DFT results

| formula | space group | method | remark | energy of mixing from Pb2BiI and Pb2BiBr in the R-3m structure [meV/atom] |
|---|---|---|---|---|
| ordered Pb₂BiI₀.₇₅Br₀.₂₅ | R-3m | SOGGA11 | doubtful: it includes the strain energy of another functional's geometry | -0.698 |